First-principles data

Q: What does HSE06 give for Zn5SeS3Te in Cm (remark: doubtful: it includes the strain energy of another functional's geometry)?
A: The formation energy referenced to the Imm2 phases of Zn5Se4Te and Zn5S4Te is 3.606 meV per atom.